Computed values

crystal & case & method & remark & result \\
\hline
gaseous c-C4HF7 & name: heptafluorocyclobutane & ωB97X-D3(BJ) & - & shortest C–F bond length 1.341 angstrom; largest carbon–fluorine bond length 1.352 angstrom; shortest bond distance r(C–C) 1.550 angstrom; maximum C-C bond length 1.565 angstrom; R_C–H 1.094 angstrom \\
dipolar dissociation (DD) channel e⁻ + AsH2(SH) → H⁻ + [AsH(SH)]⁺ + e⁻ (gas phase) & - & B2GP-PLYP-D3(BJ)//ωB97X-D3(BJ) & not checked against measurements & Eth (thermochemical, 0 K) 10.28 eV \\
SiH3 adlayer on the Mo(321) surface & 1.11 nm² surface supercell & optB88-vdW//rev-vdW-DF2 & at best metastable in rev-vdW-DF2 & adsorbate formation energy averaged over the layer, 3.6 nm⁻², with chemical potentials set by SiH4(g) and H2(g) -2.12 eV; adsorbate formation energy averaged over the layer, 4.5 nm⁻², with chemical potentials set by SiH4(g) and H2(g) -2.05 eV; adsorbate formation energy averaged over the layer, 5.4 nm⁻², with chemical potentials set by SiH4(g) and H2(g) -1.99 eV; adsorbate formation energy averaged over the layer, 6.3 nm⁻², with chemical potentials set by SiH4(g) and H2(g) -1.89 eV \\
SiHMe3 adsorbed on Si(100)-(2×1), with one F on each dimer atom & undissociated, 0.85 molecules/nm² & RPBE-D3//r²SCAN+rVV10 & not checked against measurements; at best metastable, as a reacted form is lower in r2SCAN+rVV10 & E_slab+ads − E_slab − E_ads,free -0.34 eV \\
otherwise H-covered GaN(0001) & reaction Mg(C5H5)2(g) + NH2* → NH(MgC5H5)* + C5H6(g) (exchange with a surface group; the two bonds swap partners) at a surface Ga atom, H on three top atoms in four, a neighbouring Ga bears H, 1.05 nm² cell & r²SCAN+rVV10 & the surface rearranged as it relaxed & zero-point correction to the activation barrier (from an intermediate) -0.19 eV; ZPE(TS) − ZPE(separated reactants) -0.17 eV; ΔZPE_ads before reaction 0.02 eV; zero-point vibrational contribution to the energy of reaction, from isolated reactants to isolated products -0.07 eV \\
polar orthorhombic (Pca21) HfO2 with Ce on 6.25% of the cation sites & (111) film, +2% epitaxial strain, one Hf30Ce2O64 SQS supercell & r²SCAN+rVV10 & - & mean Z* of Ce 5.42 e; mean Z* of Hf 5.23 e; mean Z* of O -2.62 e \\
near-interface O vacancy with H incorporated in an amorphous Al2O3/bixbyite In2O3(001) stack & distance from interface 1 into the amorphous Al2O3: 5.2 Å & TASK & one site in one model; shallow levels aren't counted; the passivant doesn't stay bonded at the defect; includes a wider rearrangement of the stack & most stable charge state from the valence-band maximum to the conduction-band minimum of bixbyite In2O3 3 e \\
P2 on Al-terminated Al3Ti(110) & - & rev-vdW-DF2 & this method missed its lab check & reaction energy of formation from gaseous PH3 and gaseous H2 -2.17 eV \\
hydrogenated amorphous SiCN with 39 atomic percent hydrogen (simulated as Si36N22C28H54) & reaction Si-N + CH3OH → Si-OCH3 + H-N of one molecule with one Si-N bond, at one 1.76 Å bond picked as typical, with the attacked Si bonded to 4 N, and the leaving N to 1 H and 2 Si at angles of 112° and 113° to the bond, at the transition state & r²SCAN+rVV10 & the glass is a bond-switching model; the highest of 2 saddles & partial charge of the attacked silicon from Bader analysis 3.06 e; Bader charge on the leaving N atom -1.62 e; q_Bader(O of the molecule) -1.40 e; partial charge (Bader) on the transferred H 0.45 e \\
polar orthorhombic (Pca21) ZrO2 with In on 6.25% of the cation sites and compensating vacancies on 1.56% of the O sites & (111) film at -2% biaxial strain, one quasi-random Zr30In2O63 cell, single domain, axis 1 the long one and 3 along the polarization as counted from fluorite & DFT (PBEsol) & not checked against measurements & effective piezoelectric coefficient d33,f of a clamped film along the film normal -3.67 pm/V \\
wz-BeO with a cation-site Zn concentration of 50% & cell and ions relaxed to zero stress, one Be24Zn24O48 SQS cell, single ferroelectric domain & HSE06 hybrid DFT & not checked against measurements & d33 5.5 pm/V; d31 -2.5 pm/V; d15 -2.3 pm/V; d33,f (clamped film, along c) 3.62 pm/V \\
isolated neutral S–Sr atom pair & different orbitals for different spins, lowest state found & scalar-relativistic r²SCAN & - & ⟨S²⟩(R = 0.5 Å) 2.01; ⟨S²⟩(R = 0.6 Å) 2.01; ⟨S²⟩(R = 0.7 Å) 2.01; ⟨S²⟩(R = 0.8 Å) 2.00; ⟨S²⟩(R = 0.9 Å) 2.00; ⟨S²⟩(R = 1 Å) 2.00 \\
W(CH3)3(CH)* dissociation into W(CH3)2(CH)* and CH3* on W(110) & - & harmonic transition-state theory on r²SCAN+rVV10//rev-vdW-DF2 & the same calculation in rev-vdW-DF2 missed its lab check on barriers & lg(k_fwd/s⁻¹) at 200 °C 10.9; lg(k_fwd/s⁻¹) at 300 °C 11.3; lg(k_fwd/s⁻¹) at 400 °C 11.5; log₁₀(k_−1/s⁻¹), reverse step, per site with θ = 1 for each reacting adsorbate, T = 300 °C 3.4 \\
isolated neutral Al–Bi atom pair & lowest-energy electronic solution found, head-on encounter, energy as ECM & scalar-relativistic ωB97M-V & not checked against measurements & closest-approach distance at 300 eV 0.830 angstrom; closest-approach distance at 1000 eV 0.584 angstrom; closest-approach distance at 3000 eV 0.4044 angstrom \\
wurtzite AlN & defect pair of hydrogen at an interstitial site and a titanium-for-aluminum substitution (H_{i}–Ti_{Al}), charge state 0, Cs symmetry & r2SCAN meta-GGA & - & H-Ti bond distance at the defect site 1.719 angstrom; total magnetic moment (spin contribution) 0 μB \\
gaseous NbOF2 & name: difluorooxoniobium & ωB97M-V without VV10//ωB97X-D3(BJ) & not checked against measurements & isotropic static electronic polarizability 6.25 Å3 \\